DFT results

crystal  space group  case  method  remark  energy relative to the most stable terrace site [eV]
Cu  Fm-3m  adsorbed atomic B on the (111) surface, unreconstructed, with the B step (close-packed, with a triangular microfacet), on the vicinal (332) surface with terraces 11.7 Å wide, one B per 7.6 Å of step, with B in the terrace's middle, in an fcc hollow, bonded to 3 Cu of the terrace  RPBE on rescaled PBEsol geometries  not checked against measurements  0.03